DFT (PBEsol) run on Sb3AlNAs3 (Cm), -3% biaxial strain in the (001) plane (remark: without LO-TO splitting) finished: highest phonon wavenumber at q = 0 (without LO–TO splitting) = 669 cm^-1
r²SCAN+rVV10 run on Sn2SSe2Te (P3m1) (remark: without LO-TO splitting) finished: highest phonon wavenumber at q = 0 (without LO–TO splitting) = 303 cm^-1
DFT (PBEsol) run on Cd2MgS2Te (P3m1, no. 156) (remark: without LO-TO splitting) finished: highest phonon wavenumber at q = 0 (without LO–TO splitting) = 297 cm^-1
DFT (PBEsol) run on Sr2TlTaO6 (Fm-3m) (remark: without LO-TO splitting) finished: highest phonon wavenumber at q = 0 (without LO–TO splitting) = 848 cm^-1
DFT (PBEsol) run on HgNa2S2 (I4/mmm, no. 139), in the Na2HgSe2 lattice (remark: without LO-TO splitting) finished: highest phonon wavenumber at q = 0 (without LO–TO splitting) = 353 cm^-1
DFT (PBEsol) run on In2PbCl6 (R3), on the lattice of In2PbBr6 (remark: without LO-TO splitting) finished: highest phonon wavenumber at q = 0 (without LO–TO splitting) = 253 cm^-1
DFT (r2SCAN) run on CaPdAl6 (P4/mmm), -1.6% biaxial strain in the (001) plane (remark: without LO-TO splitting) finished: highest phonon wavenumber at q = 0 (without LO–TO splitting) = 398 cm^-1
hybrid DFT (HSE06) run on As2BGa (R3m, no. 160), under 2.5 GPa pressure (remark: without LO-TO splitting) finished: highest phonon wavenumber at q = 0 (without LO–TO splitting) = 676 cm^-1